[DFT (r2SCAN)] NiAlS2 [I-42d] (remark: doubtful: the cell's symmetry or starting geometry may have kept it from a lower structure): electronic density of states near the Fermi level (within about 0.4 eV) = 0.434 states/eV per atom, near-EF spin polarization = -97.90 %, largest local spin magnetic moment μ_spin = 0.880 μ_B
[MN15-L] super-Cmcm InSb, Ca incorporated on the In sublattice (site 2 of 2), doped with 8.33% calcium: electronic density of states near the Fermi level (within about 0.4 eV) = 0.361 states/eV per atom
[hybrid DFT (HSE06)] MgLa2Al [P4/mmm], neutral Mg-on-Al antisite defect, supercell size: 32 atoms: electronic density of states near the Fermi level (within about 0.4 eV) = 0.653 states/eV per atom
[hybrid DFT (HSE06)] HfZrCN [P4mm]: electronic density of states near the Fermi level (within about 0.4 eV) = 0.196 states/eV per atom
[BLYP] CrNi3Te4 [P-43m]: electronic density of states near the Fermi level (within about 0.4 eV) = 0.767 states/eV per atom, near-EF spin polarization = -11.79 %, largest local spin magnetic moment μ_spin = 1.298 μ_B
[r2SCAN+rVV10] FeN4 [P-1], C incorporated on the N sublattice (3-fold site), sublattice concentration 1/28: electronic density of states near the Fermi level (within about 0.4 eV) = 0.175 states/eV per atom, near-EF spin polarization = -19.07 %, net spin magnetisation per cell = 1.026 μ_B, largest local spin magnetic moment μ_spin = 0.796 μ_B
[BEEF-vdW] MnFeGa [I4mm], Ni incorporated on the Fe sublattice, doped with 20% nickel (remark: doubtful): electronic density of states near the Fermi level (within about 0.4 eV) = 0.867 states/eV per atom, near-EF spin polarization = 18.69 %, net spin magnetisation per cell = 3.33 μ_B, largest local spin magnetic moment μ_spin = 1.375 μ_B
[r2SCAN+SOC] CaTiNbIr2 [I-4m2], Sc incorporated on the Ca sublattice, sublattice concentration 1/5: electronic density of states near the Fermi level (within about 0.4 eV) = 0.599 states/eV per atom
[vdW-DF2] MgLa2Pd3As4 [C222], Ag incorporated on the Pd sublattice (4-fold site), sublattice concentration 1/9 (remark: doubtful: it relaxed to a cell whose proportions differ from the given one's by over 8%): electronic density of states near the Fermi level (within about 0.4 eV) = 0.345 states/eV per atom
[HISS] TiPdTe4 [P-3m1]: electronic density of states near the Fermi level (within about 0.4 eV) = 0.351 states/eV per atom
[DFT (r2SCAN)] Sc2HfB6 [P6/mmm], neutral Sc vacancy, supercell size: 27 atoms: electronic density of states near the Fermi level (within about 0.4 eV) = 0.218 states/eV per atom
[DFT (PBEsol)] Fe2B2O5 [P-1]: electronic density of states near the Fermi level (within about 0.4 eV) = 0.205 states/eV per atom, near-EF spin polarization = -99.85 %, largest local spin magnetic moment μ_spin = 3.467 μ_B